Simulation summary

| formula | space group | theory | sizes of the largest moments within atomic spheres (Hg) [μB] | sizes of the largest moments within atomic spheres (F) [μB] |
|---|---|---|---|---|
| ZnHgRbF$_6$ | C2/m, no. 12 | HSE | 0.28 | 0.18 |